First-principles data

crystal, symmetry, method, unscreened plasma frequency [eV], rms band velocity at the Fermi level [×10⁵ m/s], ρ·λ [×10⁻¹⁶ Ω m²], minimum plasma energy ħω_p [eV], "ωp,max [eV]", ρ × λ (best axis) [×10⁻¹⁶ Ω m²]
monoclinic Y6CSe5, C2/m, DFT (r2SCAN), 3.65, 5.38, 20.6, 3.49, 3.77, 19.8
tetragonal Ta5Ge3 (tantalum germanide), I4/mcm, DFT (r2SCAN), 2.49, 3.11, 27.5, 2.27, 2.87, 23.7
monoclinic LiMn3Cl8 (lithium manganese chloride), C2/m, r²SCAN+U+rVV10, 0.89, 1.22, 80.3, 0.25, 1.15, 47.0
orthorhombic Sr-Ca-Ga-Al compound SrCaGaAl, Amm2, DFT (r2SCAN), 3.25, 4.48, 22.0, 2.62, 3.64, 17.2
monoclinic Sn4AsSe7, Cm, r²SCAN+rVV10, 1.87, 3.23, 50.0, 1.02, 2.30, 36.0
hexagonal ZrIrSi (zirconium iridium silicide), P-62m, DFT (r2SCAN), 2.58, 2.95, 23.7, 2.14, 3.29, 16.3
orthorhombic Y-Fe-Bi compound Y6Fe2Bi, Immm, DFT (r2SCAN), 1.42, 1.76, 48.4, 1.06, 1.76, 32.9
tetragonal Ca-Pt-In compound CaPtIn3, I4mm, DFT (r2SCAN), 5.88, 8.42, 12.4, 5.72, 6.19, 11.7
Sr3Ir2In3, C2/m, DFT (r2SCAN), 3.21, 5.14, 26.2, 1.94, 3.95, 16.8
orthorhombic BaPdGe2 (barium palladium germanide), Cmcm, DFT (r2SCAN), 4.32, 5.40, 15.1, 2.37, 5.49, 9.31
AuSb2P, Cm, DFT (r2SCAN), 6.81, 11.7, 12.8, 5.95, 7.83, 9.65
hexagonal MgHf4GaC2 (magnesium hafnium gallium carbide), P-6m2, DFT (r2SCAN), 4.04, 5.45, 17.7, 1.50, 4.83, 12.8
tetragonal Hf-Mn-Zn compound Hf2MnZn, P4/mmm, DFT (r2SCAN), 3.65, 4.19, 16.5, 3.26, 3.83, 15.0
Hf2CoIr2CuGa2, P-4m2, DFT (r2SCAN), 3.93, 4.71, 15.3, 3.92, 3.93, 15.3
tetragonal CaCu6As4 (calcium copper arsenide), I4/mmm, DFT (r2SCAN), 4.36, 6.26, 16.6, 3.97, 4.55, 15.8
ZrTi4Co, C2/m, DFT (r2SCAN), 2.14, 1.89, 23.1, 1.49, 2.59, 16.0
tetragonal PuBrF, P4/nmm, r²SCAN+U, 0.59, 1.55, 442, 0.04, 0.72, 296
Sc3Rh2Pd, P4/mmm, DFT (r2SCAN), 4.92, 6.15, 13.2, 3.91, 6.47, 8.60
tetragonal La2Pd3AuSb4 (lanthanum palladium gold antimonide), P-4m2, DFT (r2SCAN), 3.37, 5.50, 25.8, 2.95, 3.56, 23.1
triclinic In-Sn-Bi compound In7SnBi2, P-1, r²SCAN+rVV10, 6.49, 9.97, 12.5, 5.77, 7.06, 10.7
monoclinic TlMn2Se4 (thallium manganese selenide), P2/m, r²SCAN+rVV10, 2.26, 3.44, 36.7, 1.84, 2.60, 29.5
orthorhombic Pt-Cu compound Pt5Cu3, Cmmm, DFT (r2SCAN), 5.32, 4.54, 9.09, 5.07, 5.44, 8.58
TaRhZn, P63/mmc, DFT (r2SCAN), 5.62, 5.24, 9.12, 5.02, 6.66, 7.18
tetragonal Sc-Hf-Al compound ScHf2Al2, P4/mbm, DFT (r2SCAN), 3.85, 3.63, 13.4, 2.53, 5.63, 7.13
hexagonal Ti-Pd-In-Al compound Ti2Pd2InAl, P-6m2, DFT (r2SCAN), 2.38, 2.32, 22.5, 2.21, 2.71, 17.4
monoclinic Cs2Pa2USe6 (cesium protactinium uranium selenide), C2/m, r²SCAN+rVV10, 0.43, 1.09, 336, 0.32, 0.53, 219
La2Rh4As3P, P-4m2, DFT (r2SCAN), 3.38, 3.77, 17.8, 2.04, 3.88, 13.7
orthorhombic Y-Rh compound Y3Rh, Cmcm, DFT (r2SCAN), 2.27, 2.35, 24.3, 1.82, 2.59, 19.7
CoPt4, R-3m, DFT (r2SCAN), 6.71, 4.66, 5.98, 3.40, 7.86, 4.46
hexagonal Sc-Ag-Ga compound ScAg2Ga, P63/mmc, DFT (r2SCAN), 4.34, 4.81, 13.8, 3.29, 4.77, 12.2
monoclinic Eu3Pd2P4 (europium palladium phosphide), C2/m, DFT (r2SCAN), 2.67, 2.88, 29.9, 1.27, 3.97, 18.3
monoclinic Ca-Mg-Ga compound Ca2Mg3Ga, Cm, DFT (r2SCAN), 3.68, 5.61, 22.3, 2.76, 4.09, 17.9